First-principles data

According to DFT (r2SCAN), Ag8Al (I4/mmm) (-3% biaxial strain in the (110) plane) has a lattice strain Δd/d0 of the (110) planes of 4.511 %.